First-principles data

crystal & space group & theory & states at the Fermi level [per eV per atom] \\
\hline
Y2Co2B2C & C2/m & r2SCAN & 0.40 \\